Computed values

Within r2SCAN+rVV10, the reaction O-SnMe3* + H2O → O-SnMe2(OH)* + CH4 (co-reactant's ligand exchange; following O-H* + SnMe4 → O-SnMe3* + CH4; the grafted Sn is bonded to one O of the surface) on hydroxylated bixbyite In2O3(111) (3.4 bridging OH nm⁻²) (1.78 nm² supercell) is found to have a new Sn-O bond length in the product of 1.98 Å and a new H-O bond length in the product of 0.97 Å.

The reaction O-H* + O-Sn(tBu)(NMe2)2* → (O)2Sn(tBu)(NMe2)* + HNMe2 (later ligand exchange; following O-H* + Sn(tBu)(NMe2)3 → O-Sn(tBu)(NMe2)2* + HNMe2; the grafted Sn is bonded to one O of the surface) on hydroxylated rutile SnO2(110) with 4.7 terminal and 4.7 bridging OH groups per nm² (1.29 nm² supercell) was studied in r2SCAN+rVV10 (remark: sensitive to the slab's thickness), where its new Sn-O bond length in the product equals 2.06 Å.